Within MS1, orthorhombic CdCu$_2$S$_2$Se$_2$Sn [#42] (using the Cu$_2$CdGeS$_2$Se$_2$ cell parameters) is found to have a calculated direct band gap of 0.290 eV.
Within MACE-MPA-0 (machine-learned potential), Pt2Au3 [R-3m] (+2% biaxial strain in the (0001) plane) is found to have a lowest ω$_{opt}$(Γ) (< 0 if imaginary) of 35.08 cm^-1.
Rb2K2AuICl2 [P2/m] was studied in MACE-MPA-0 (machine-learned potential), where its S-wave velocity of the polycrystalline material equals 1.399 km/s and its Debye temperature Θ$_D$ from the average sound velocity equals 136.2 K.
Within r²SCAN, BeCd2ZnTe4 [R3m] is found to have a calculated density of 5.539 g/cc, a mean nearest-neighbour distance of 2.645 angstrom, a unit-cell parameter a of 4.388 angstrom, a length of lattice vector c of 43.67 angstrom and a ⟨d$_{NN}$⟩ (Be site, 4-fold coordination) of 2.579 angstrom.
trigonal BiF$_6$HgLi [#143] (uniaxial [0001] strain of +1%) was studied in GGA-PBEsol, where its cell volume per atom equals 12.3 Å³ per atom.
cubic CaPtSrZn [#216] was studied in PET-MAD-S 1.6 (machine-learned potential), where its cell volume per atom equals 24.3 Å³ per atom.
Within HSE, orthorhombic SbTeZn$_2$ [#38] is found to have a formation enthalpy of -0.08 eV atom⁻¹.
orthorhombic S$_5$SeZn$_6$ [#25] was studied in PBEsol+U, where its calculated direct band gap equals 2.383 eV.
Within GGA-PBEsol, CuGa2AsS2 [I-4m2, tetragonal] (remark: doubtful: the gap is so narrow that the bands may be crossed or inverted) is found to have a calculated band gap of 0.03 eV.
Within GGA-PBEsol, Ti5MoCo4 [P4/mmm] is found to have a DOS near E$_F$ (about ±0.2 eV) of 1.008 states/eV per atom, an arithmetic mean of the Voigt and Reuss shear moduli of 49.33 GPa, a Hill-averaged Young's modulus of 136.3 GPa, an elastic stiffness c11 of 246.9 GPa, an elastic stiffness c12 of 200.8 GPa and an elastic stiffness c13 of 127.3 GPa.
Within GGA-PBEsol, orthorhombic RuSi [#62] (using the PtSi cell parameters) is found to have a DOS near E$_F$ (about ±0.2 eV) of 0.917 states/eV per atom.
tetragonal NNbZr [#129] (using the NbMoN cell parameters) was studied in GGA-PBEsol (remark: doubtful), where its ω$_p$ ∥ c equals 3.449 eV.
monoclinic ordered Ga$_{0.5}$Al$_{1.5}$NP [#6] (uniaxial [001] strain of +3%) was studied in evGW@r²SCAN, where its calculated direct band gap equals 2.118 eV.
monoclinic ordered Lu$_2$In$_{0.5}$Ga$_{0.5}$N$_3$ [#10] was studied in HSE, where its calculated density equals 10.62 g/cc, its mean nearest-neighbour distance equals 2.299 angstrom, its unit-cell parameter a equals 5.746 angstrom, its cell length b equals 3.320 angstrom, its length of lattice vector c equals 7.938 angstrom and its lattice angle β of the conventional cell equals 90.11 deg.
tetragonal Ag$_4$CoFePd$_6$ [#139] was studied in GGA-PBEsol (remark: not the ground state), where its cell volume per atom equals 14.7 Å³ per atom.
Within HSE12s+SOC, tetragonal ordered W$_{2.5}$Mo$_{0.5}$Si [#115] (using the V$_5$MoSi$_2$ cell parameters) is found to have a calculated band gap of 0.00 eV.